{"formula": "LaBi2Cu2O4S2", "sg": "I4/mmm", "xc": "r2SCAN+rVV10", "average Bader volume of La [Å3]": 17.4, "average Bader volume of Bi [Å3]": 19.9, "average Bader volume of Cu [Å3]": 12.2, "average Bader volume of O [Å3]": 13.5, "average Bader volume of S [Å3]": 23.2}
{"formula": "MoMg3N4", "sg": "Pmn21", "xc": "DFT-r2SCAN", "average Bader volume of Mg [Å3]": 5.3, "average Bader volume of Mo [Å3]": 11.4, "average Bader volume of N [Å3]": 18.7}